First-principles data

Within r2SCAN meta-GGA, trigonal barium gallium titanium oxide (BaGa2TiO6) (space group P-31m, no. 162) is found to have a density of 4.84 g/cm³, an energy above competing phases of 145 meV/atom and a cohesive energy of 5.55 eV/atom.
monoclinic gold ruthenium selenide (Au2RuSe3) (space group P21, no. 4) was studied in r2SCAN+rVV10, where its density equals 9.61 g/cm³, its energy above competing phases equals 205 meV/atom and its cohesive energy equals 3.84 eV/atom.
Within r2SCAN+U, tetragonal cesium manganese fluoride (CsMnF4) (space group P4/n, no. 85) is found to have a density of 4.35 g/cm³ and an energy above competing phases of -18 meV/atom.
monoclinic gallium niobium oxide (GaNbO2) (space group P21/m, no. 11) was studied in r2SCAN meta-GGA, where its density equals 5.41 g/cm³, its energy above competing phases equals 54 meV/atom, its cohesive energy equals 5.78 eV/atom and its states at Fermi level equals 0.05 per eV per atom.
Within r2SCAN meta-GGA, trigonal Mg2ZrAu intermetallic (space group P-3m1, no. 164) is found to have a density of 6.71 g/cm³, an energy above competing phases of 140 meV/atom, a cohesive energy of 3.41 eV/atom and a states at Fermi level of 0.48 per eV per atom.
Within r2SCAN+rVV10, hexagonal aluminum tantalum tungsten oxide (AlTaWO7) (space group P63mc, no. 186) is found to have a density of 6.76 g/cm³, an energy above competing phases of 139 meV/atom and a cohesive energy of 6.79 eV/atom.
tetragonal molybdenum boride (Mo3B) (space group I-4m2, no. 119) was studied in r2SCAN meta-GGA, where its density equals 9.56 g/cm³, its energy above competing phases equals 4 meV/atom, its cohesive energy equals 6.03 eV/atom and its states at Fermi level equals 0.45 per eV per atom.
orthorhombic ordered In0.5Ga1.5S3 (space group Pnma, no. 62) was studied in r2SCAN+rVV10, where its density equals 3.91 g/cm³, its energy above competing phases equals 1 meV/atom and its cohesive energy equals 3.83 eV/atom.